Calculated properties

Within r2SCAN with HSE06 band edges, the Ga self-interstitial (Ga_i) in monoclinic Ga2S3 (Cc) (growth conditions most conducive to defect formation) (remark: further charges may be stable) is found to have a defect formation energy at mid-gap of 2.38 eV.